First-principles data

When Ga₄SbAs₃ in P-43m, No. 215 is calculated with r2SCAN+rVV10, the average Ga vibrational frequency ωav is 173 cm⁻¹, the average Sb vibrational frequency ωav is 143 cm⁻¹ and the average As vibrational frequency ωav is 181 cm⁻¹.
When Rb2IrF6 in P-3m1 is calculated with r2SCAN, the average Rb vibrational frequency ωav is 80 cm⁻¹, the average Ir vibrational frequency ωav is 183 cm⁻¹ and the average F vibrational frequency ωav is 279 cm⁻¹.
When LiTbSe2 in R-3m is calculated with r2SCAN, the average Li vibrational frequency ωav is 177 cm⁻¹, the average Tb vibrational frequency ωav is 104 cm⁻¹ and the average Se vibrational frequency ωav is 134 cm⁻¹.
When Rh2As in Fm-3m is calculated with r2SCAN, the average Rh vibrational frequency ωav is 170 cm⁻¹ and the average As vibrational frequency ωav is 210 cm⁻¹.